{"compound": "the reaction H2O2* → OOH* + H* on Mo(110) precovered with 10.7 O per nm²", "system": "1.12 nm² cell", "method": "harmonic transition-state theory on optB88-vdW//rev-vdW-DF2", "remark": "the same calculation in rev-vdW-DF2 missed its lab check on clean surfaces' barriers; the layer rearranges into a lower form than its reference; a bond is so stretched that an adsorbate may be little more than its pieces; a pose with a barely broken bond is lower; includes a transfer of charge that depends on the cell, and is probably overstated; an adsorbed state may be short-lived; the layer has a lower arrangement that the search missed; only an estimate, as no saddle converged", "log₁₀(k_−1/s⁻¹), reverse step, per site with θ = 1 for each reacting adsorbate, T = 300 °C": -5.8}
{"compound": "surface reaction Rh(cyclo[CCHCHCHCH])(cod)(ads) → Rh(cod)(ads) + cyclo[CCHCHCHCH](ads) on Rh(100)", "system": "cod: 1,5-cyclooctadiene", "method": "harmonic transition-state theory on rev-vdW-DF2", "remark": "this method missed its lab check on barriers", "log₁₀(k_−1/s⁻¹), reverse step, per site with θ = 1 for each reacting adsorbate, T = 300 °C": 11.8}
{"compound": "the reaction SiH2Cl2* → SiHCl2* + H* on Co/Si-terminated CoSi(100) precovered with 3.4 CH2CHCH2 per nm²", "system": "1.17 nm² cell", "method": "harmonic transition-state theory on r²SCAN+rVV10//rev-vdW-DF2", "remark": "the same calculation in rev-vdW-DF2 missed its lab check on clean surfaces' barriers; the layer rearranges into a higher form than its reference, and a lower one may exist; the slab's lower magnetic state isn't used", "log₁₀(k_−1/s⁻¹), reverse step, per site with θ = 1 for each reacting adsorbate, T = 300 °C": 10.1, "log10 of the reactive sticking coefficient at 300 °C, neglecting site blocking by the layer": 0.0}
{"compound": "decomposition of SiH2I2* to SiHI2* + H* over Ni/Si-terminated NiSi(111) in the presence of coadsorbed CO (8.6 nm⁻²)", "system": "A = 1.16 nm²", "method": "harmonic transition-state theory on rev-vdW-DF2", "remark": "this method missed its lab check on clean surfaces' barriers; the surface itself rearranges; the layer rearranges into a higher form than its reference, and a lower one may exist; the barrier may be too low, as DFT didn't follow the whole path", "log₁₀(k_−1/s⁻¹), reverse step, per site with θ = 1 for each reacting adsorbate, T = 300 °C": 0.3, "log10 of the reactive sticking coefficient at 300 °C, neglecting site blocking by the layer": -17.1}
{"compound": "HCOOH* → HCOO* + H* on EtCp-precovered Ru(10-15) (1.8 EtCp/nm²)", "system": "A = 1.69 nm²", "method": "harmonic transition-state theory on r²SCAN+rVV10//rev-vdW-DF2", "remark": "the same calculation in rev-vdW-DF2 missed its lab check on clean surfaces' barriers", "log₁₀(k_−1/s⁻¹), reverse step, per site with θ = 1 for each reacting adsorbate, T = 300 °C": -4.4}
{"compound": "reaction I2* → 2 I* on Mo/Si-terminated tetragonal MoSi2(110)", "method": "harmonic transition-state theory on rev-vdW-DF2", "remark": "this method missed its lab check on barriers; no saddle, as the path falls straight to the products; a reactant or product has no intact minimum", "log₁₀(k_−1/s⁻¹), reverse step, per site with θ = 1 for each reacting adsorbate, T = 300 °C": -5.0}
{"compound": "the reaction Al(Me-amd)I2* → AlI2* + Me-amd* on Al-terminated NiAl(100)", "system": "Me-amd: N,N'-dimethylacetamidinate", "method": "harmonic transition-state theory on r²SCAN+rVV10//rev-vdW-DF2", "remark": "the same calculation in rev-vdW-DF2 missed its lab check on barriers; an adsorbate has partly split; the surface itself rearranges; only an estimate, as no saddle converged; further bonds break past the saddle", "log₁₀(k_−1/s⁻¹), reverse step, per site with θ = 1 for each reacting adsorbate, T = 300 °C": 3.7}
{"compound": "Co(CH3N(CH3)CH2CHN(CH3)CH3)Cl2(ad) → CoCl2(ad) + CH3N(CH3)CH2CHN(CH3)CH3(ad) on CoSi2(111) (Si-terminated)", "method": "harmonic transition-state theory on rev-vdW-DF2", "remark": "this method missed its lab check on barriers", "log₁₀(k_−1/s⁻¹), reverse step, per site with θ = 1 for each reacting adsorbate, T = 300 °C": 9.1}
{"compound": "the reaction Al(CH3CH(CH2)CH3)3* + ZrF4* → Al(CH3CH(CH2)CH3)3F* + ZrF3* on Al-terminated D023-ZrAl3(110)", "method": "harmonic transition-state theory on rev-vdW-DF2", "remark": "this method missed its lab check on barriers; the path may rise further; only an estimate, as no saddle converged; a reactant or product has no intact minimum", "log₁₀(k_−1/s⁻¹), reverse step, per site with θ = 1 for each reacting adsorbate, T = 300 °C": 2.5}
{"compound": "the reaction Ir(cod)(Cp)* + O* → Ir(Cp)* + cyclo[CH(O)CH2CH2CHCHCH2CH2CH]* on Ir(211)", "system": "cod: 1,5-cyclooctadiene", "method": "harmonic transition-state theory on optB88-vdW//rev-vdW-DF2", "remark": "the same calculation in rev-vdW-DF2 missed its lab check on barriers; the saddle is only one stage's, and another may be higher; the barrier may be far too high, as the path may not begin at the reactant's lowest pose; DFT didn't follow the whole path", "log₁₀(k_−1/s⁻¹), reverse step, per site with θ = 1 for each reacting adsorbate, T = 300 °C": -22.8}
{"compound": "SiH2Cl2* → SiHCl2* + H* elementary reaction on Si-terminated IrSi ((011) facet, axes b < a < c) with an Cl precoverage of 8.9 per nm²", "system": "A = 1.57 nm²", "method": "harmonic transition-state theory on optB88-vdW//rev-vdW-DF2", "remark": "the same calculation in rev-vdW-DF2 missed its lab check on clean surfaces' barriers; the layer rearranges into a higher form than its reference, and a lower one may exist; an adsorbed state may be short-lived", "log₁₀(k_−1/s⁻¹), reverse step, per site with θ = 1 for each reacting adsorbate, T = 300 °C": 0.2}
{"compound": "Al(CH3)F* dissociation into AlF* and CH3* on Pt(111)", "method": "harmonic transition-state theory on r²SCAN+rVV10//rev-vdW-DF2", "remark": "the same calculation in rev-vdW-DF2 missed its lab check on barriers", "log₁₀(k_−1/s⁻¹), reverse step, per site with θ = 1 for each reacting adsorbate, T = 300 °C": 8.8}